Calculated properties

LDA on rescaled PBEsol geometries predicts that a (331) slab of CoSi₂ (unreconstructed fluorite lattice, miscut from (111), terraces capped by a whole Si-Co-Si triple layer, energetically preferred edge in PBEsol with chemical potentials halfway between their limits, 6-coordinate Co as the most undercoordinated atom, bulk stoichiometry preserved) (remark: not checked against measurements) has a work function of 5.12 eV.
RPBE//rev-vdW-DF2 predicts that a (110) slab of PdAl in P2₁3 (outer planes as cut: Pd/Pd/AlPd/Al at depths of 0.0/0.3/1.0/1.7 Å) (remark: not checked against measurements) has a work function of 4.30 eV.
r2SCAN+rVV10 gives Cu(111) surface alloy with 25 at.% Zr in the outermost layer (remark: the added element's arrangement is assumed) a work function of 3.40 eV.
optB88-vdW//rev-vdW-DF2 gives a (101) slab of Al₃Ta in I4/mmm (outer planes as cut: Al/Al/Al/Ta at depths of 0.0/0.9/1.8/2.6 Å, axes: 3.8 × 3.8 × 8.6 Å) (remark: not checked against measurements) a work function of 4.76 eV. Experiment gives Al3Ta (phase not stated) a work function of 3 eV (1500 K, approximate).